Computed values

hybrid DFT (HSE06) run on In-Au-Sn compound In₂Au₂Sn [P2₁/m] finished: density of states within about 0.2 eV of the Fermi level = 0.286 states/eV per atom
DFT (LDA) run on Cr₂PdTe₆ (chromium palladium telluride) [P-31m], free-standing 2D crystal, thickness 1 layer finished: density of states within about 0.2 eV of the Fermi level = 0.475 states/eV per atom, spin polarisation near the Fermi level = 61.11 %, largest spin moment on one atom = 2.668 μB
DFT-PBEsol run on NbRh, (001) film, about 11 Å thick, with V for the outermost Nb finished: density of states within about 0.2 eV of the Fermi level = 1.017 states/eV per atom, spin polarisation near the Fermi level = -1.82 %, largest spin moment on one atom = 1.324 μB
BEEF-vdW run on In₅N₂PAs₂ [R3m] finished: density of states within about 0.2 eV of the Fermi level = 0.086 states/eV per atom
hybrid DFT (HSE06) run on Sr-Ca-Ir compound Sr₂CaIr [Pnma], (010)-oriented surface, thickness t = 14.5 Å finished: density of states within about 0.2 eV of the Fermi level = 0.361 states/eV per atom
AM05 run on Sr₃Al₂Ge₂ (strontium aluminum germanide), slab model of the (010) surface, thickness ~7 Å, Sn replacing the outermost Al atoms finished: density of states within about 0.2 eV of the Fermi level = 0.720 states/eV per atom
r²SCAN+SOC run on W2NiP3 [C2/m], (100) surface, 18.2 Å film finished: density of states within about 0.2 eV of the Fermi level = 0.474 states/eV per atom
r²SCAN-L run on Pd3Zn2Al2 [R-3m], (0001) surface, 20.4 Å film finished: density of states within about 0.2 eV of the Fermi level = 0.310 states/eV per atom
hybrid DFT (HSE06) run on Ag-Zn-Al compound Ag₃ZnAl₆ [P-3m1], (10-10)-oriented surface, thickness t = 7.6 Å finished: density of states within about 0.2 eV of the Fermi level = 0.229 states/eV per atom
hybrid DFT (HSE06) run on Ba₂In₂Bi₂P (barium indium bismuth phosphide) [C2/m] finished: density of states within about 0.2 eV of the Fermi level = 0.233 states/eV per atom
vdW-DF3-opt2 run on Zr-Rh-Cu-In compound ZrRhCuIn, slab model of the (110) surface, thickness ~9 Å, Au replacing the outermost Cu atoms finished: density of states within about 0.2 eV of the Fermi level = 0.721 states/eV per atom
MS1 run on Sr-Ni-Cu compound SrNiCu₂ [R3m], (11-20)-oriented surface, thickness t = 6.2 Å finished: density of states within about 0.2 eV of the Fermi level = 0.602 states/eV per atom
rev-vdW-DF2 run on LaIr₂SnSb (lanthanum iridium tin antimonide) [P4/nmm], (100)-oriented surface, thickness t = 4.4 Å (remark: doubtful) finished: density of states within about 0.2 eV of the Fermi level = 0.476 states/eV per atom
DFT-PBEsol run on VNbO₄ (vanadium niobium oxide) [C2/m], (110)-oriented surface, thickness t = 3.7 Å finished: density of states within about 0.2 eV of the Fermi level = 0.419 states/eV per atom, spin polarisation near the Fermi level = 100 %, largest spin moment on one atom = 1.378 μB
DFT (r2SCAN) run on NbSn₂S₆ (niobium tin sulfide) [P-31m], free-standing 2D crystal, 2-layer finished: density of states within about 0.2 eV of the Fermi level = 0.197 states/eV per atom
DFT-PBEsol run on MgHfCuZn [F-43m] finished: density of states within about 0.2 eV of the Fermi level = 0.399 states/eV per atom, mean Fermi velocity = 6.274 10⁵ m/s, shear modulus (Hill average) = 54.95 GPa, Young's modulus (Hill average) = 140.5 GPa, elastic constant C11 = 149.5 GPa, elastic constant C12 = 84.03 GPa